Computed values

wurtzite MgTe (P63mc), +1.5% biaxial strain in the (0001) plane, other dimensions held by DFT-r2SCAN -> mean distance to the nearest neighbour 2.823 Å, shortest distance from Te to its first shell of neighbours 2.823 Å, longest distance from Te to its first shell of neighbours 2.828 Å
In2Ge2ScGaS6 (C2) by DFT-r2SCAN (remark: doubtful: two programs disagree under PBEsol) -> mean distance to the nearest neighbour 2.563 Å, lattice constant a 7.351 Å, lattice constant b 11.33 Å, lattice constant c 6.558 Å, β of the conventional cell 105.8 °
Sr2InTaO6 (C2/m), at the lattice parameters of Sr2GaTaO6 by DFT-PBEsol -> mean distance to the nearest neighbour 2.041 Å, mean distance from the In site to its 6 nearest neighbours 2.077 Å
cadmium telluride (CdTe), [110] axis strained by +4.5%, remaining dimensions unchanged by DFT-r2SCAN -> mean distance to the nearest neighbour 2.869 Å, shortest distance from Cd to its first shell of neighbours 2.869 Å, longest distance from Cd to its first shell of neighbours 2.898 Å
CuCdAs (P6_3mc), at the lattice parameters of CuZnAs by DFT-r2SCAN -> mean distance to the nearest neighbour 2.419 Å, mean distance from the Cd site to its 7 nearest neighbours 2.644 Å
CaZnSi (Imma), on the lattice of CaAlSi by DFT-PBEsol -> mean distance to the nearest neighbour 2.862 Å, mean distance from the Zn site to its 6 nearest neighbours 2.711 Å
ZnNi2AuN (P4/mmm), at the lattice parameters of MgNi2AuN by DFT-r2SCAN -> mean distance to the nearest neighbour 2.096 Å, mean distance from the Zn site to its 2 nearest neighbours 2.068 Å
CoSF (P3m1), on the lattice of IrSF by r2SCAN+rVV10 -> mean distance to the nearest neighbour 2.175 Å, mean distance from the Co site to its 6 nearest neighbours 2.187 Å
Ta2Sn (P6_3/mmc), at the lattice parameters of Ta2Al by DFT-PBEsol -> mean distance to the nearest neighbour 2.684 Å, mean distance from the Sn site to its 11 nearest neighbours 2.854 Å
sodium cadmium phosphate (NaCdPO4) (I-4), ε_biax = +3% in the (100) plane, all other strains zero by DFT-r2SCAN -> mean distance to the nearest neighbour 1.758 Å, shortest distance from Na to its first shell of neighbours 2.362 Å, longest distance from Na to its first shell of neighbours 2.385 Å
MgSc2GeO6 (R-3), at the lattice parameters of MgY2GeO6 by DFT-PBEsol -> mean distance to the nearest neighbour 1.968 Å, mean distance from the Sc site to its 3 nearest neighbours 2.081 Å
Al4PAs3 (Pmm2), at the lattice parameters of Ga4PAs3 by DFT-r2SCAN -> mean distance to the nearest neighbour 2.411 Å, mean distance from the Al site to its 4 nearest neighbours 2.430 Å